Computed values

Q: What does r²SCAN give for K2Ni(CO3)2 (C2/m, No. 12)?
A: The maximum local moment m_max is 1.72 Bohr magnetons and the magnetic polarization J is 0.18 T.